Simulation summary

Within rev-vdW-DF2//r²SCAN+rVV10, WCl5 adsorbed on hydroxylated anatase TiO2(001), with 4.7 terminal OH per nm² (coverage 0.78 per nm², intact) (remark: not checked against measurements; the real surface's reconstruction is left out; a bond of the surface opens) is found to have an E_slab+ads − E_slab − E_ads,free of -1.67 eV.